Computed values

Q: What does DFT (r2SCAN) give for HfMn3Rh4 (Im-3m)?
A: The formation energy per atom is -0.66 eV/atom.

Task: estimate the DFT (r2SCAN) result for B6 Be13 C2 Si3 (P1).
Answer: calculated density 2.47 g/cm3, energy above the lowest-energy combination of other phases 62 meV per atom and E_coh 4.88 eV/atom

Task: estimate the r2SCAN+rVV10 result for Y2PtP2S (P1).
Answer: calculated density 6.62 g/cm3, energy above the lowest-energy combination of other phases 107 meV per atom, E_coh 5.79 eV/atom and Fermi-level density of states 0.18 per eV per atom

Q: What does DFT (r2SCAN) give for Co1 Cu3 Ni1 (R3m) (remark: the magnetic order is undecided)?
A: The highest magnetic moment on any atom is 1.99 Bohr magnetons, the saturation magnetization is 0.53 T, the unsigned degree of spin polarisation at E_F is 48 % and the energy advantage of parallel spin alignment over the best alternative arrangement is 0.0 meV per magnetic atom.